amorphous Ge–Sb–Se (27 at.% Ge, 41 at.% Sb and 32 at.% Se) by r2SCAN+rVV10 (remark: a learned potential made the glass) → ρ 5.394 g/cm³, Young's modulus 31.425 GPa, average coordination number 3.043, average nearest-neighbor bond length 2.649 Å, per-atom formation energy -0.018 eV atom⁻¹
amorphous As36Ga6Te58 by r2SCAN+rVV10 (remark: a learned potential made the glass) → ρ 5.38 g/cm³
amorphous Si-Ca-O-N (cation ratio Si:Ca = 91:9, N/(N+O) = 0.12) by r2SCAN+rVV10 (remark: a learned potential made the glass; the cells have voids) → ρ 2.46 g/cm³
amorphous Ge–Sb–Se (21 at.% Ge, 6 at.% Sb and 73 at.% Se) by r2SCAN+rVV10 (remark: a learned potential made the glass) → ρ 4.32 g/cm³
amorphous TaZrLaOx (Ta:Zr:La = 63:26:11) by r2SCAN+rVV10 (remark: a learned potential made the glass) → ρ 7.178 g/cm³, Young's modulus 110.161 GPa, cation coordination number (mean) 6.223, average nearest-neighbor bond length 2.096 Å, per-atom formation energy -3.274 eV atom⁻¹
amorphous Hf-Al-Sr-O-N (cation ratio Hf:Al:Sr = 53:34:13, N/(N+O) = 0.46) by r2SCAN+rVV10 (remark: a learned potential made the glass) → ρ 7.092 g/cm³, Young's modulus 138.002 GPa, cation coordination number (mean) 5.260, average nearest-neighbor bond length 2.131 Å, per-atom formation energy -2.548 eV atom⁻¹
amorphous SiTiAlOx (Si:Ti:Al = 64:25:11) by r2SCAN+rVV10 (remark: a learned potential made the glass) → ρ 2.483 g/cm³, Young's modulus 67.294 GPa, cation coordination number (mean) 4.174, average nearest-neighbor bond length 1.695 Å, per-atom formation energy -3.042 eV atom⁻¹
amorphous silicon zirconium oxide (Si0.61Zr0.39O2) by r2SCAN+rVV10 (remark: a learned potential made the glass) → ρ 3.358 g/cm³, Young's modulus 75.871 GPa, cation coordination number (mean) 4.715, average nearest-neighbor bond length 1.856 Å, per-atom formation energy -3.195 eV atom⁻¹